Computed values

Compound, Case, Functional, Remark, Stable charge with the Fermi level at the VBM of Si0.5Ge0.5 [e], Stable charge with the Fermi level at the CBM of Si0.5Ge0.5 [e]
"H_i near the SiO2/Si0.5Ge0.5(001) interface, Si0.5Ge0.5 coherently strained to Si", "8.6 Å from interface 1 on the Si0.5Ge0.5 side, q = +1: bonded to 1 Ge and 1 Si, q = -1: bonded to 1 Si", HISS, one site in one model; shallow levels aren't counted; includes a wider rearrangement of the stack, 1, -1